crystal; symmetry; case; functional; remark; isotropic ⁷⁵As hyperfine coupling a [MHz]; axial ⁷⁵As hyperfine coupling b (A∥ = a + 2b) [MHz]
zinc-blende gallium arsenide; #216; iron interstitial, charge +2, spin 2, about C3v symmetry, nucleus: As with 4 Ga at 2.51 to 2.52 Å and 1 Fe at 2.61 Å, 2.61 Å from the atom with the most spin; PBEsol on HSE06 geometries; "the isotropic part lacks core polarization; in a test radical the isotropic part was over 25% off the all-electron value"; 7.48; -4.47